Calculated properties

When BaPtZn (space group P6₃/mmc, #194) is calculated with SCAN (remark: doubtful), the DOS within ~0.2 eV of EF is 0.457 states/eV per atom.
We ran hybrid DFT (HSE06) on AgCuSn (space group P4/nmm, #129) and found that its DOS within ~0.2 eV of EF is 0.335 states/eV per atom.
We ran optB88-vdW on NiAs-type AlAs (+2.4% (0001) biaxial strain) and found that its DOS within ~0.2 eV of EF is 0.191 states/eV per atom, its average Fermi velocity is 6.839 10⁵ m/s, its total energy per atom referenced to zero strain is 8.749 meV/atom and its avg. in-plane stress (+ = tension) is 3.259 GPa.
When Al₂NbTa (space group Cmmm, #65) is calculated with MS1, the DOS within ~0.2 eV of EF is 0.431 states/eV per atom.
When LaCu2Ga2 (space group I4/mmm) is calculated with hybrid DFT (HSE06), the DOS within ~0.2 eV of EF is 0.422 states/eV per atom.
When S₄TaW₂ (space group C2/m, #12) (in the unit cell of VW₂S₄) is calculated with DFT-PBEsol, the DOS within ~0.2 eV of EF is 0.391 states/eV per atom.
We ran HISS on Pt₂RhZn₃ (space group P4/mmm, #123) and found that its DOS within ~0.2 eV of EF is 0.138 states/eV per atom.
When AlCNbSc₂ (space group P4/mmm, #123) is calculated with DFT (r2SCAN), the DOS within ~0.2 eV of EF is 0.538 states/eV per atom, the intraband plasma frequency ωp (isotropic average) is 3.916 eV, the in-plane Drude plasma frequency is 3.640 eV, the Drude plasma frequency for light polarized along c is 4.416 eV, the bulk resistivity × MFP, directional mean is 14.53 10⁻¹⁶ Ω m² and the (ρλ)_ab is 15.81 10⁻¹⁶ Ω m².
When AgAl₂CuTi₂ (space group P-6m2, #187) is calculated with hybrid DFT (HSE06), the DOS within ~0.2 eV of EF is 0.632 states/eV per atom.
When MoSe₂ (space group P4₂/mnm, #136) is calculated with DFT (LDA), the DOS within ~0.2 eV of EF is 0.743 states/eV per atom.
We ran DFT (r2SCAN) on CoCrNi₂ (space group P4/mmm, #123) (in the unit cell of CrCoPt₂) and found that its DOS within ~0.2 eV of EF is 1.116 states/eV per atom, its average Fermi velocity is 2.471 10⁵ m/s, its electron spin polarization in an energy window around EF is -0.13 % and its maximum spin magnetic moment on a single atom is 3.260 μ_B.
We ran DFT (r2SCAN) on Y4ZnAl3 (space group P4/mmm) and found that its DOS within ~0.2 eV of EF is 0.437 states/eV per atom.
We ran optB88-vdW on Ti2Tl (space group I4/mmm) and found that its DOS within ~0.2 eV of EF is 0.898 states/eV per atom and its average Fermi velocity is 2.667 10⁵ m/s.
When In2BNP2 (space group Cm) is calculated with DFT-PBEsol, the DOS within ~0.2 eV of EF is 0.064 states/eV per atom, the Hill-averaged shear modulus GH is 51.80 GPa, the Hill-averaged Young's modulus is 133.4 GPa, the Poisson's ratio (Voigt–Reuss–Hill average) is 0.288, the speed of sound (longitudinal, polycrystalline) is 5.779 km s⁻¹ and the polycrystalline transverse sound velocity is 3.155 km s⁻¹.
When Lu₄N₃ (space group I4/mmm, #139) (in the unit cell of Y₄N₃) is calculated with hybrid DFT (HSE06), the DOS within ~0.2 eV of EF is 0.275 states/eV per atom.
When CHf₃N₃Ta (space group Pm-3m, #221) (in the unit cell of Hf₃ZrCN₃) is calculated with DFT (r2SCAN), the DOS within ~0.2 eV of EF is 0.307 states/eV per atom.